Within r2SCAN, TiMoRe in P-3m1, trigonal is found to have a width of the hyperbolic range of photon energy of 0.00 eV, a chroma C* of 2, a lightness L* of 80, a redness a* of 0.00, a yellowness b* of 2 and a least plasma energy over polarisations of 5.71 eV.
Within r2SCAN, ordered Na3Hg0.5Cd0.5 in Fm-3m, cubic is found to have a width of the hyperbolic range of photon energy of 0.00 eV, a chroma C* of 4, a lightness L* of 93, a redness a* of 3, a yellowness b* of 3 and a least plasma energy over polarisations of 3.94 eV.
Within r2SCAN, ThCr2B6 in Immm is found to have a width of the hyperbolic range of photon energy of 0.00 eV, a chroma C* of 5, a lightness L* of 78, a redness a* of 0.00, a yellowness b* of 5 and a least plasma energy over polarisations of 3.04 eV.
Within r2SCAN+rVV10, TaTe3 in P21/m, monoclinic is found to have a width of the hyperbolic range of photon energy of 0.43 eV, a chroma C* of 3, a lightness L* of 72, a redness a* of 0.00, a yellowness b* of 3 and a least plasma energy over polarisations of 0.70 eV.
Within r2SCAN+rVV10, K5CdAs2 in P-3m1, trigonal is found to have a width of the hyperbolic range of photon energy of 0.00 eV, a chroma C* of 8, a lightness L* of 56, a redness a* of -6, a yellowness b* of -6 and a least plasma energy over polarisations of 1.46 eV.
Ca2MgCd2 in P4/mbm, tetragonal was studied in r2SCAN, where its width of the hyperbolic range of photon energy equals 0.00 eV, its chroma C* equals 9, its lightness L* equals 88, its redness a* equals 7, its yellowness b* equals 6 and its least plasma energy over polarisations equals 5.15 eV.
RbCd4As3 in R-3m, rhombohedral was studied in r2SCAN+rVV10, where its width of the hyperbolic range of photon energy equals 0.00 eV, its chroma C* equals 11, its lightness L* equals 64, its redness a* equals 6, its yellowness b* equals -9 and its share of sunlight that a flat surface absorbs equals 63 %.
Within r2SCAN, PdIn4 in Im-3m is found to have a width of the hyperbolic range of photon energy of 0.00 eV, a chroma C* of 4, a lightness L* of 93, a redness a* of 0.00, a yellowness b* of 4 and a least plasma energy over polarisations of 7.95 eV.
Within r2SCAN, Re2P in Pnma is found to have a width of the hyperbolic range of photon energy of 0.00 eV, a chroma C* of 2, a lightness L* of 78, a redness a* of 0.00, a yellowness b* of 2 and a least plasma energy over polarisations of 3.82 eV.
PdHg4 in Im-3m, cubic was studied in r2SCAN, where its width of the hyperbolic range of photon energy equals 0.00 eV, its chroma C* equals 12, its lightness L* equals 83, its redness a* equals 3, its yellowness b* equals 12 and its least plasma energy over polarisations equals 4.11 eV.
Na2MgHgSn2 in P4/mmm was studied in r2SCAN+rVV10, where its width of the hyperbolic range of photon energy equals 0.49 eV, its chroma C* equals 10, its lightness L* equals 88, its redness a* equals 1, its yellowness b* equals 10 and its least plasma energy over polarisations equals 3.55 eV.
Within r2SCAN, SrCaPt in Pnma, orthorhombic is found to have a width of the hyperbolic range of photon energy of 0.00 eV, a chroma C* of 27, a lightness L* of 81, a redness a* of -6, a yellowness b* of 26 and a least plasma energy over polarisations of 2.42 eV.
Within r2SCAN+rVV10, Na2ReP2 in Ibam is found to have a width of the hyperbolic range of photon energy of 0.36 eV, a chroma C* of 17, a lightness L* of 54, a redness a* of 10, a yellowness b* of -14 and a least plasma energy over polarisations of 1.32 eV.
MgPtSn in P63mc, hexagonal was studied in r2SCAN, where its width of the hyperbolic range of photon energy equals 0.00 eV, its chroma C* equals 3, its lightness L* equals 75, its redness a* equals 1, its yellowness b* equals 2 and its least plasma energy over polarisations equals 6.49 eV.
Within r2SCAN, BaPb3Sn2 in P-3m1 is found to have a width of the hyperbolic range of photon energy of 0.00 eV, a chroma C* of 1, a lightness L* of 87, a redness a* of -1, a yellowness b* of -1 and a least plasma energy over polarisations of 2.72 eV.
Within r2SCAN, Au2InAl2 in I4/mmm is found to have a width of the hyperbolic range of photon energy of 0.00 eV, a chroma C* of 2, a lightness L* of 90, a redness a* of 1, a yellowness b* of 2 and a least plasma energy over polarisations of 7.44 eV.
Within r2SCAN, TiMoP2 in P-6m2, hexagonal is found to have a width of the hyperbolic range of photon energy of 0.00 eV, a chroma C* of 2, a lightness L* of 78, a redness a* of 2, a yellowness b* of -1 and a share of sunlight that a flat surface absorbs of 47 %.
Within r2SCAN, ScAuGe in P63mc is found to have a width of the hyperbolic range of photon energy of 0.00 eV, a chroma C* of 3, a lightness L* of 78, a redness a* of -1, a yellowness b* of -3 and a share of sunlight that a flat surface absorbs of 49 %.
In3NbMoS4 in P3m1, trigonal was studied in r2SCAN, where its width of the hyperbolic range of photon energy equals 0.63 eV, its chroma C* equals 13, its lightness L* equals 72, its redness a* equals 13, its yellowness b* equals 0.00 and its least plasma energy over polarisations equals 0.62 eV.
Within r2SCAN, LiPdGa2 in Fm-3m, cubic is found to have a width of the hyperbolic range of photon energy of 0.00 eV, a chroma C* of 6, a lightness L* of 78, a redness a* of -1, a yellowness b* of -6 and a least plasma energy over polarisations of 7.24 eV.
Within r2SCAN, NbW2B4 in Immm, orthorhombic is found to have a width of the hyperbolic range of photon energy of 0.00 eV, a chroma C* of 8, a lightness L* of 86, a redness a* of -2, a yellowness b* of 7 and a least plasma energy over polarisations of 5.89 eV.
Within r2SCAN+rVV10, TiGa2 in I41/amd is found to have a width of the hyperbolic range of photon energy of 0.00 eV, a chroma C* of 3, a lightness L* of 77, a redness a* of 1, a yellowness b* of 3 and a least plasma energy over polarisations of 2.96 eV.
Within r2SCAN, ZrBCl in P-3m1, trigonal is found to have a width of the hyperbolic range of photon energy of 0.51 eV, a chroma C* of 3, a lightness L* of 64, a redness a* of -2, a yellowness b* of 2 and a least plasma energy over polarisations of 0.43 eV.
CaNi2Ge2 in I4/mmm, tetragonal was studied in r2SCAN, where its width of the hyperbolic range of photon energy equals 0.00 eV, its lightness L* equals 68 and its least plasma energy over polarisations equals 5.30 eV.